Within revPBE, Ca$_3$ZnO$_4$ in Pm-3m is found to have a harmonic average of the effective mass of holes over crystal directions of 1.088 m₀. YIn$_2$N$_3$ in C2/c was studied in mBJ (remark: doubtful), where its harmonic average of the effective mass of holes over crystal directions equals 0.640 m₀. Within DFT (LDA), TiSiO4 in P2 (+3% biaxial strain in the (010) plane) (remark: doubtful) is found to have a harmonic average of the effective mass of holes over crystal directions of 2.054 m₀. PbGeSi$_2$O$_8$ in P3m1 was studied in DFT-r2SCAN, where its harmonic average of the effective mass of holes over crystal directions equals 2.321 m₀.